DFT results

MgZr2Nb2Al5 (space group R-3m) (compare: mixture) was studied in PBEsol against the same mixture relaxed again, where its energy in PBEsol above the mixture of its competing phases equals 58 meV per atom.
Within PBEsol against the same mixture relaxed again, scandium hafnium tungsten carbide (Sc6Hf2WC8) (space group P-31m) (compare: mixture) is found to have an energy in PBEsol above the mixture of its competing phases of 46 meV per atom.
Nb10ZnAl4 intermetallic (space group P42/mnm) (compare: mixture) was studied in PBEsol against the same mixture relaxed again, where its energy in PBEsol above the mixture of its competing phases equals -17 meV per atom.
Within PBEsol against the same mixture relaxed again, molybdenum nickel zinc nitride (Mo6NiZn3N2) (space group P21) (compare: mixture) is found to have an energy in PBEsol above the mixture of its competing phases of -2 meV per atom.